## baddeleyite (zirconium dioxide), zirconium-site magnesium complexed with zirconium-site titanium, charge state 0
DFT-r2SCAN results
remark: such values missed their lab check
O 1s EB(defective) − EB(pristine) in the initial-state picture for an atom 3.0 Å from the defect centre: 2.33 eV
O 1s EB(defective) − EB(pristine) in the initial-state picture for an atom 3.2 Å from the defect centre: -0.09 eV
O 1s EB(defective) − EB(pristine) in the initial-state picture for an atom 3.3 Å from the defect centre: -0.09 eV
O 1s EB(defective) − EB(pristine) in the initial-state picture for an atom 3.6 Å from the defect centre: -0.08 eV
O 1s EB(defective) − EB(pristine) in the initial-state picture for an atom 3.8 Å from the defect centre: -0.18 eV
oxygen 1s initial-state core-level shift (CLS) in binding energy with respect to the pristine crystal, for the one atom with the lower value among 2 inequivalent types 4.1 Å from the center of the defect: -0.37 eV

## beta-gallium(III) oxide (#12), gallium-site aluminum complexed with gallium-site magnesium, q = -1, 6-fold coordinated Ga site, host Ga–O bond lengths 1.94–2.08 Å
DFT-r2SCAN results
remark: such values missed their lab check
O 1s EB(defective) − EB(pristine) in the initial-state picture for an atom 3.2 Å from the defect centre: -0.49 eV
oxygen 1s initial-state core-level shift (CLS) in binding energy with respect to the pristine crystal, for the one atom with the lower value among 2 inequivalent types 3.3 Å from the center of the defect: -1.02 eV
initial-state O 1s core-level shift (CLS, binding-energy scale) from pristine bulk for one atom in the shell 3.3 Å from the defect center, higher in value of the shell's 2 site classes: -0.40 eV
O 1s EB(defective) − EB(pristine) in the initial-state picture for an atom 3.4 Å from the defect centre: -0.76 eV

## rhombohedral LAO, oxygen-site nitrogen complexed with a vacant lanthanum site, charge state +2
DFT-r2SCAN results
remark: such values missed their lab check
O 1s EB(defective) − EB(pristine) in the initial-state picture for an atom 4.2 Å from the defect centre: 0.60 eV
O 1s EB(defective) − EB(pristine) in the initial-state picture for an atom 4.3 Å from the defect centre: 0.48 eV
O 1s EB(defective) − EB(pristine) in the initial-state picture for an atom 4.5 Å from the defect centre: 0.55 eV

## alpha-quartz germania (#152), oxygen-site fluorine complexed with a vacant germanium site, charge state -3
DFT-r2SCAN results
remark: such values missed their lab check; an unsure alignment
initial-state O 1s core-level binding-energy shift relative to the perfect crystal (single atom 4.8 Å from the defect center, highest value among 3 inequivalent sites at that distance): -1.08 eV
O 1s EB(defective) − EB(pristine) in the initial-state picture for an atom 5.0 Å from the defect centre: -1.96 eV
O 1s EB(defective) − EB(pristine) in the initial-state picture for an atom 6.1 Å from the defect centre: -2.20 eV